Simulation summary

Zr4S2Se3Te3 (P3m1) was studied in PET-OMat-S (machine-learned potential) (remark: doubtful: it includes the strain energy of another functional's geometry), where its formation energy per atom equals -1.1 eV/atom.
Ni₂₀B₆Sn₃ (Fm3̄m) (uniaxial strain ε = -1.5% along [111]) was studied in PBEsol (remark: doubtful), where its total magnetic moment per atom equals 0.0 μ_B/atom.